1. amorphous InGaZnO$_4$ with a low mass density of 4.75 g cm⁻³, O atom (bonded to 1 Ga and 3 Zn; 3.54 Å from the defect) at interstitial H (charge -1; as a hydroxyl; nearest metals Zn at 2.5 Å, Zn at 2.5 Å, Zn at 3.2 Å, Ga at 3.6 Å and In at 3.6 Å): HSE06 on r2SCAN geometries (remark: such values missed their lab check; a learned potential made the glass; metals trap two of the electrons, and in HSE06 such forms are almost never as stable as charge +1; the sign means little, as η is near 1) oxygen-17 quadrupolar coupling C_Q -2.57 MHz